Calculated properties

1. bond cleavage in Ta(CH$_3$)$_2$Cl$_2$* yielding Ta(CH$_3$)$_2$Cl* + Cl* on ε-TaN(10$\bar{1}$1) terminated by N atoms: r²SCAN+rVV10//rev-vdW-DF2 (remark: this method puts whole depositions too far uphill) ΔE of reaction with adsorbates at infinite separation -0.81 eV
2. gas-phase DEA reaction SnF$_4$(C$_2$H$_4$) + e⁻ → SnF$_3$(C$_2$H$_4$) + F⁻: r²SCAN-D4//ωB97X-D3(BJ) (remark: not checked against measurements) thermodynamic threshold (T = 0 K) 1.13 eV
3. gaseous trimethyl(methylcyclopentadienyl)platinum (Pt(MeCp)Me3), C atom (bonded to 3 H and C), isolated molecule: r²SCAN on r²SCAN+rVV10 geometries initial-state Bader charge of C (no core hole) 0.14 e, net Bader charge of the core-ionized carbon atom, core-hole charge included -1.11 e
4. Fe grown pseudomorphically on Pd(110): r²SCAN+rVV10 (remark: this method missed its lab check on wetting; the program warned about an electronic state; the slab's magnetism may be an artefact) energy change per atom on transferring metal from its unstrained bulk to monolayer 1 (negative when it wets) -0.25 eV, energy per unit area to cover the bare substrate with one monolayer taken from the bulk metal -0.38 J/m², first-layer binding energy per atom with respect to isolated gas-phase atoms (positive if bound) 5.14 eV
5. sliding parallel H-MoTe$_2$ bilayer (initial stacking AbA BcB, final stacking AbA CaC), biaxial strain of -2%, stacking sequence read from the bottom up, capital letters denote anions: optB86b-vdW (remark: the same calculation in r2SCAN+rVV10 missed its lab check; sensitive to the choice of valence shells) shear domain wall width (Frenkel-Kontorova model) 3.66 nm
6. amorphous SiO$_2$ with a monoclinic HfO$_2$(001) overlayer, O atom (bonded to 1 Si at 1.63 Å and 1 Hf at 1.99 Å with an angle of 103°; 2.2 Å from the defect's centre; 0.5 Å into the amorphous SiO2 from the interface) at interstitial H (charge -1; 1.3 Å into the amorphous SiO2 from the interface) in a stack: PBEsol ΔSCF on HSE06 geometries (remark: atoms' shifts narrowly missed their lab check; one small model of the interface; includes this model's interface dipole) O 1s final-state shift relative to the mean line of the defect-free monoclinic HfO$_2$ interior 0.64 eV
7. AlMe2Cl on the clean (0001) surface of ruthenium, adsorbed without dissociation, 0.99/nm²: r²SCAN+rVV10 (remark: this method missed its lab check; counts from the monomer, though the vapour can be largely dimers; at best metastable, as a reacted form is lower in r2SCAN+rVV10) energy of adsorption, negative when adsorption is favorable -2.27 eV
8. InP (F-43m) at a substitutional S doping level of 7.3×10²⁰ cm⁻³ (P-site dopant fraction x = 3.7%), without spin-orbit coupling, r2SCAN+rVV10 cell size and shape kept as before doping, periodically spaced neutral dopants: TASK on r²SCAN geometries (remark: not checked against measurements) dopant-induced shift of the lowest CBM sublevel -0.181 eV, fraction of conduction-band-edge spectral weight in the lowest of the split levels 86 %, ΔE of the second-lowest split CBM level (doped minus undoped) 0.382 eV, unfolding weight of the second CBM sublevel in order of increasing energy 13 %
9. low-density amorphous InGaZnO$_4$ (5.24 g/cm³), O atom (bonded to 1 In, 1 Ga and 1 Zn at 1.84 to 2.07 Å), sample 8, generated by quenching, no defect introduced: DFT-r2SCAN (remark: such values missed their lab check; a learned potential made the glass) nuclear quadrupole coupling constant C_Q of ¹⁷O 4.70 MHz, EFG tensor asymmetry 0.81
10. CH$_2$CNH on δ-Ni$_2$Si(100), Ni-terminated, in the b < a < c axis setting: r²SCAN+rVV10//rev-vdW-DF2 (remark: the same calculation in rev-vdW-DF2 missed its lab check on binding energies) harmonic Gibbs free energy of adsorption at 10 Pa and 200 °C -0.91 eV, harmonic Gibbs free energy of adsorption at 10 Pa and 300 °C -0.64 eV, harmonic Gibbs free energy of adsorption at 10 Pa and 400 °C -0.37 eV
11. gas-phase dissociative electron attachment e⁻ + ZrCl3(NHMe) → ZrCl3⁻ + NHMe: CCSD(T)//ωB97X-D3(BJ) (remark: not checked against measurements; a ground state's spin is unsure) thermodynamic threshold (T = 0 K) 2.66 eV
12. monoclinic HfO$_2$ (P2$_1$/c, #14), N at the O position, 3-coordinate O site, mean O–Hf bond length 2.08 Å, spin-only moments 0 μB (charge +1) and 1 μB (charge 0): DFT-r2SCAN (remark: one charge is never the lowest (negative U); a lower electronic state was found; one vibration describes it poorly; the host also self-traps holes; such barriers missed their lab check, and real ones can be far lower) classical hole-capture energy barrier from the crossing of the configuration-coordinate curves, initial charge 0 0.39 eV
13. OH/ZrSi$_2$(021) adlayer (Si-terminated substrate, axes c < a < b), 0.92 nm² surface supercell: rev-vdW-DF2 (remark: not checked against measurements; lies above a mixture of thinner and denser layers in rev-vdW-DF2) E$_f$ per adsorbate at 6.6 nm⁻² (average, referenced to H$_2$O(g) and H$_2$(g)) -1.17 eV
14. glassy phosphosilicate network of composition Si$_{32}$P$_4$O$_{74}$ with 0.125 P atoms per Si, one NO molecule, deepest energy well in a single cell, centered 2.77 Å from the closest atom of the undisturbed matrix, with a closest contact of 2.64 Å between N and O: rev-vdW-DF2 on r²SCAN+rVV10 geometries (remark: not checked against measurements; the glass is a bond-switching model; the search can miss sites where the gas takes an electron or reacts) solution energy E$_{sol}$ (gas-phase reference, negative = bound) -0.26 eV
15. intermediate in the aqueous oxidation of the Si-H bond of Si(OH)F2-H by HO2⁻, 3 further explicit waters, etchant at 1 mol/L, multistep oxidation; at this point: adduct: B3LYP-D4/C-PCM Si–H distance to the leaving group 1.487 Å
16. gas-phase fragmentation of the SnH$_3$(SH)⁻ anion to SnH$_2$(SH)⁻ and atomic hydrogen: ωB97M-V//ωB97X-D3(BJ) (remark: not checked against measurements) reaction energy for dissociation at 0 K 1.09 eV